Within VASP (PBEsol with hybrid band edges), GaSb doped with zinc (10^19.65 cm⁻³) and tellurium (10^17.55 cm⁻³) and annealed at 400 °C following growth at 400 °C in 10^−1 bar of hydrogen with anion share 1 (remark: in holes, at the solubility limit) is found to have a log10 of the doping limit per cubic centimeter of 20.21.
Within HSE (33% exact exchange) defect energies in mass action, arsenic-doped ZnTe with a dopant concentration of 10^18.3 cm⁻³, grown at 900 °C and anion share 0.25 (remark: in holes, at the solubility limit) is found to have a log10 of the doping limit per cubic centimeter of 19.56.
synthetic diamond (C) grown at 1700 °C and containing boron impurities at 10^20.1 per cm³ was studied in VASP (PBEsol with hybrid band edges) (remark: in holes, at the solubility limit), where its log10 of the doping limit per cubic centimeter equals 17.76.
germanium containing 10^17.9 gallium atoms per cm³ and grown at 900 °C was studied in VASP (PBEsol with hybrid band edges) (remark: in holes, at the solubility limit), where its log10 of the doping limit per cubic centimeter equals 20.67.
Within our DFT code (r²SCAN), beryllium-doped GaAs with a dopant concentration of 10^17.4 cm⁻³, grown at 600 °C and anion share 0.5 (remark: in holes, at the solubility limit) is found to have a log10 of the doping limit per cubic centimeter of 20.37.
4H-SiC, doped with 10^20.25 cm⁻³ Al, grown at 2200 °C with anion share 1 and 10^−3 bar of hydrogen, annealed at 1250 °C was studied in our DFT code (r²SCAN) (remark: hydrogen from H2 or its compound with the anion, whichever gives it the lower chemical potential; in holes, at the solubility limit), where its log10 of the doping limit per cubic centimeter equals 20.65.
Within VASP (PBEsol with hybrid band edges), 4H-SiC, doped with 10^17.8 cm⁻³ Al, grown at 2000 °C with anion share 0.1 and 10^−1 bar of hydrogen, annealed at 1200 °C (remark: hydrogen from H2 or its compound with the anion, whichever gives it the lower chemical potential; in holes, at the solubility limit) is found to have a log10 of the doping limit per cubic centimeter of 16.82.
SnSe doped to 10^18.15 cm⁻³ with sodium, grown at 400 °C in 10^−2.5 bar of hydrogen with the anion chemical potential a fraction 1 of the way from the anion-poor to the anion-rich limit, and subsequently annealed at 275 °C was studied in VASP (PBEsol) (remark: in holes, at the solubility limit), where its log10 of the doping limit per cubic centimeter equals 20.50.
Within VASP (PBEsol with hybrid band edges), Si, doped with 10^18 cm⁻³ Al, grown at 1200 °C (remark: in holes, at the solubility limit) is found to have a log10 of the doping limit per cubic centimeter of 19.59.
Within HSE (33% exact exchange) defect energies in mass action, arsenic-doped ZnTe with a dopant concentration of 10^17.4 cm⁻³, grown at 950 °C and anion share 0.5 (remark: in holes, at the solubility limit) is found to have a log10 of the doping limit per cubic centimeter of 19.31.
Within our DFT code (r²SCAN), Si, doped with 10^17.8 cm⁻³ Ga, grown at 1200 °C (remark: in holes, at the solubility limit) is found to have a log10 of the doping limit per cubic centimeter of 20.51.
ZnTe with 1% CdTe, doped with 10^17.5 cm⁻³ As, grown at 700 °C with anion share 0 was studied in our DFT code (r²SCAN) (remark: in holes, at the solubility limit), where its log10 of the doping limit per cubic centimeter equals 20.00.
CdTe, doped with 10^17.3 cm⁻³ As and 10^16.8 cm⁻³ Cl, grown at 420 °C with anion share 0.2 was studied in VASP (PBEsol) (remark: in holes, at the solubility limit), where its log10 of the doping limit per cubic centimeter equals 18.46.
niobium-doped WSe$_2$ with a dopant concentration of 10^19 cm⁻³, grown at 1100 °C and anion share 0.75 was studied in HSE06 defect energies with mass action (remark: in holes, at the solubility limit), where its log10 of the doping limit per cubic centimeter equals 21.03.
a cubic BN crystal with 10^19.2 beryllium atoms per cubic centimeter, grown at 1400 °C and anion share 1 in a hydrogen ambient of 10^−3.5 bar and subsequently heat-treated at 575 °C was studied in our DFT code (r²SCAN) (remark: hydrogen from H2 or its compound with the anion, whichever gives it the lower chemical potential; in holes, at the solubility limit), where its log10 of the doping limit per cubic centimeter equals 18.65.
Within our DFT code (r²SCAN), niobium-doped WS$_2$ with a dopant concentration of 10^17.5 cm⁻³, grown at 575 °C and anion share 0.7 (remark: in holes, at the solubility limit) is found to have a log10 of the doping limit per cubic centimeter of 20.39.
zinc-doped GaSe with a dopant concentration of 10^16.65 cm⁻³, grown at 900 °C and anion share 0.8 was studied in VASP (PBEsol with hybrid band edges) (remark: in holes, at the solubility limit), where its log10 of the doping limit per cubic centimeter equals 15.47.
zinc-doped GaAs with a dopant concentration of 10^20.7 cm⁻³, grown at 900 °C and anion share 0.6 was studied in VASP (PBEsol) (remark: in holes, at the solubility limit), where its log10 of the doping limit per cubic centimeter equals 20.80.
Si with 5% Ge, doped with 10^18.1 cm⁻³ Ga, grown at 650 °C with 10^−1 bar of hydrogen, annealed at 300 °C was studied in VASP (PBEsol) (remark: in holes, at the solubility limit), where its log10 of the doping limit per cubic centimeter equals 19.37.
Within HSE (33% exact exchange) defect energies in mass action, GaSb:Zn (12% AlSb, [Zn] = 10^19.8 cm⁻³, growth temperature 700 °C, anion share 1) (remark: in holes, at the solubility limit) is found to have a log10 of the doping limit per cubic centimeter of 20.44.
Within VASP (PBEsol with hybrid band edges), germanium doped with 10^19.8 gallium atoms/cm³ and 10^20.7 tin atoms/cm³ at a growth temperature of 900 °C (remark: in holes, at the solubility limit) is found to have a log10 of the doping limit per cubic centimeter of 20.67.
Within VASP (PBEsol with hybrid band edges), CuScO$_2$:Mg (N_Mg = 10^19.85 cm⁻³, T$_{growth}$ = 1100 °C, anion share = 0.7, Cu share = 0) (remark: in holes, at the solubility limit) is found to have a log10 of the doping limit per cubic centimeter of 18.75.